| Compound | System | Theory | Remark | net Bader charge of H [e] |
|---|---|---|---|---|
| H_O in low-density a-InGaZnO₄ (5.24 g/cm³) | q = 0, d(H–Zn) = 1.75 Å, d(H–In) = 1.90 Å, d_min(H···O) = 2.53 Å | r2SCAN meta-GGA | a learned potential made the glass | -0.45 |